Q: What does HSE06+D3(BJ) give for an O dangling bond (backed by one Al) with F in place of the O near the interface of amorphous Al2O3 on monolayer WSe2 (at a depth of 1.2 Å in amorphous Al2O3 from interface 2) (remark: one site in one model; the defect moves or rebonds away from this site; includes a wider rearrangement of the stack; not checked against measurements)?
A: The passivation reaction energy (negative if exothermic) exchanging atoms with F2 molecules and O2 molecules (Fermi level at mid-gap of monolayer WSe2) is -1.27 eV.